Calculated properties

With r²SCAN+U, we obtain for triclinic ordered Sr$_{0.75}$Ca$_{1.25}$CoFeO$_{6}$ in P1 a formation energy from the elements of -2.05 eV per atom.

Calculations on Ag2Zn in C2/c with r2SCAN meta-GGA yield a formation energy from the elements of -0.02 eV per atom.

With r2SCAN meta-GGA, we obtain for monoclinic Cs4 O6 Y2 in C2/m a formation energy from the elements of -2.23 eV per atom.

With r²SCAN+rVV10, we obtain for tetragonal Au2 Ba1 P1 in I$\bar{4}$m2 a formation energy from the elements of -0.75 eV per atom.

With r2SCAN meta-GGA, we obtain for triclinic Co1 K1 N3 Np1 in P$\bar{1}$ a formation energy from the elements of -0.68 eV per atom.

With r²SCAN+U, we obtain for orthorhombic Bi1 Co2 F8 Na1 in Cmmm a formation energy from the elements of -2.50 eV per atom.

Calculations on monoclinic C$_{12}$H$_{12}$AgNO$_{3}$S in P2$_{1}$ with r²SCAN+rVV10 yield a formation energy from the elements of -0.20 eV per atom.

Calculations on Gd2O2(CN2) in P-3m1 with r2SCAN meta-GGA yield a formation energy from the elements of -2.32 eV per atom.

With r2SCAN meta-GGA, we obtain for Ta4ZnAlC2 in P-6m2 a formation energy from the elements of -0.51 eV per atom.

With r2SCAN meta-GGA, we obtain for Mg2Hg2SF6 in Fd-3m a formation energy from the elements of -2.62 eV per atom.

With r2SCAN meta-GGA, we obtain for monoclinic Mn3 Ru1 Sc2 in C2/m a formation energy from the elements of -0.28 eV per atom.

Calculations on Hg3CrO2F6 in R-3m with r²SCAN+U+rVV10 yield a formation energy from the elements of -1.75 eV per atom.

With r2SCAN meta-GGA, we obtain for tetragonal In1 Mg4 Y5 in P4/mmm a formation energy from the elements of -0.23 eV per atom.

With r2SCAN meta-GGA, we obtain for tetragonal Ag4 Y1 Zn2 in I4/mmm a formation energy from the elements of -0.18 eV per atom.

With r2SCAN meta-GGA, we obtain for rhombohedral Ag4 Ca1 Ga2 in R$\bar{3}$m a formation energy from the elements of -0.16 eV per atom.

With r2SCAN meta-GGA, we obtain for triclinic Pr6 S17 Si4 in P$\bar{1}$ a formation energy from the elements of -1.71 eV per atom.

With r²SCAN+rVV10, we obtain for triclinic C$_{8}$H$_{10}$CuN$_{6}$S$_{2}$ in P$\bar{1}$ a formation energy from the elements of -0.03 eV per atom.

With r²SCAN+rVV10, we obtain for triclinic C$_{32}$H$_{36}$Cl$_{2}$N$_{4}$O$_{4}$Ru in P$\bar{1}$ a formation energy from the elements of -0.19 eV per atom.

With r2SCAN meta-GGA, we obtain for monoclinic In1 Pd3 Sb2 in P2$_{1}$/m a formation energy from the elements of -0.43 eV per atom.

Calculations on RbTl2CrCl6 in P21/c with r²SCAN+U+rVV10 yield a formation energy from the elements of -1.49 eV per atom.

Calculations on cubic Ir1 Ru1 V1 Zn1 in F$\bar{4}$3m with r2SCAN meta-GGA yield a formation energy from the elements of -0.46 eV per atom.

Calculations on monoclinic C3 Cr2 Sc4 Si3 in C2/c with r2SCAN meta-GGA yield a formation energy from the elements of -0.54 eV per atom.

With r²SCAN+rVV10, we obtain for orthorhombic As1 Au2 Bi1 K4 in Amm2 a formation energy from the elements of -0.54 eV per atom.

With r2SCAN meta-GGA, we obtain for monoclinic Mo5 Nb2 Ti5 in C2/m a formation energy from the elements of -0.10 eV per atom.

With r2SCAN meta-GGA, we obtain for cubic Al1 Pt1 Si1 in F$\bar{4}$3m a formation energy from the elements of -0.80 eV per atom.

With r2SCAN meta-GGA, we obtain for tetragonal O6 Pb1 Ra1 Ti1 Zr1 in P4mm a formation energy from the elements of -2.99 eV per atom.

With r2SCAN meta-GGA, we obtain for tetragonal Ag5 Bi1 Mg4 in P4/mmm a formation energy from the elements of -0.12 eV per atom.

With r2SCAN meta-GGA, we obtain for orthorhombic B4 Dy1 Re1 in Pbam a formation energy from the elements of -0.66 eV per atom.

Calculations on tetragonal Rh5 Sc4 Zr1 in P4/mmm with r2SCAN meta-GGA yield a formation energy from the elements of -1.02 eV per atom.

Calculations on orthorhombic Ba1 Ge1 Se3 in Cmce with r²SCAN+rVV10 yield a formation energy from the elements of -1.18 eV per atom.

With r2SCAN meta-GGA, we obtain for TiCo4Zn3 in I4/mmm a formation energy from the elements of -0.09 eV per atom.

Calculations on orthorhombic Cs2 O3 Pb1 in Cmcm with r2SCAN meta-GGA yield a formation energy from the elements of -1.35 eV per atom.